[DFT-PBEsol] pyrite-type PtSb2 [Pa-3], -1.5% biaxial strain in the (001) plane: lowest optical phonon at the zone centre (negative if imaginary) = 73.92 cm⁻¹
[r2SCAN+D3(BJ)-ATM] Lu2ZnTiO6 [R-3], on the lattice of La2ZnTiO6: lowest optical phonon at the zone centre (negative if imaginary) = 108.5 cm⁻¹, mean electronic relative permittivity = 4.779, long-wavelength refractive index (mean over directions) = 2.186, birefringence (extraordinary less ordinary index) = 0.012
[DFT-HSE06] ScTiPd4Al2 [P4/mmm]: lowest optical phonon at the zone centre (negative if imaginary) = 80.10 cm⁻¹
[DFT-r2SCAN] orthorhombic Co3Al2Ge2 [Immm]: lowest optical phonon at the zone centre (negative if imaginary) = 113.1 cm⁻¹
[PET-MAD-S 1.6 (machine-learned potential)] orthorhombic Cu6SnTeSe4S4 [Imm2]: lowest optical phonon at the zone centre (negative if imaginary) = -36.67 cm⁻¹
[DFT-r2SCAN] cubic MgYFe4 [F-43m]: lowest optical phonon at the zone centre (negative if imaginary) = 159.4 cm⁻¹
[DFT-r2SCAN] tetragonal SrReGe [P4/nmm]: lowest optical phonon at the zone centre (negative if imaginary) = -91.35 cm⁻¹
[DFT-PBEsol] orthorhombic Ag2SnSeTe2 [Cmc2_1]: lowest optical phonon at the zone centre (negative if imaginary) = 20.97 cm⁻¹
[DFT-PBEsol] rhombohedral LaNiAl4Ge2 [R-3m], (0001)-plane biaxial strain: +1%: lowest optical phonon at the zone centre (negative if imaginary) = 76.81 cm⁻¹
[DFT-PBEsol] hexagonal RbCaCO3F [P-6m2]: lowest optical phonon at the zone centre (negative if imaginary) = 29.84 cm⁻¹, mean electronic relative permittivity = 2.535, long-wavelength refractive index (mean over directions) = 1.592, birefringence (extraordinary less ordinary index) = -0.126
[DFT-PBEsol] orthorhombic MgPb4S5 [Immm]: lowest optical phonon at the zone centre (negative if imaginary) = -91.65 cm⁻¹
[DFT-r2SCAN] tetragonal ScRh2PtB [P4/mmm]: lowest optical phonon at the zone centre (negative if imaginary) = 84.62 cm⁻¹